First-principles data

Crystal & Space group & Method & Remark & Formation energy referenced to the Cc phases of Mg$_{2}$CdTe$_{3}$ and Mg$_{2}$CdSe$_{3}$ [meV atom⁻¹] \\
\hline
Mg$_{2}$CdTeSe$_{2}$ & Cc & HSE06 hybrid DFT & doubtful: it includes the strain energy of another functional's geometry & 15.18 \\
Mg$_{4}$Cd$_{2}$Te$_{5}$Se & P1 & revTPSS & doubtful: it includes the strain energy of another functional's geometry & 11.70 \\